First-principles data

r2SCAN+rVV10 run on hexagonal CsMgBr3 (P6_3/mmc, hexagonal), temp. 300 K finished: third-order force as a percentage of the second-order force for classical thermal displacements = 24, 100 × τ_4ph⁻¹/τ_total⁻¹ for heat-carrying modes = 22, off-diagonal contribution to lattice thermal conductivity in percent = 11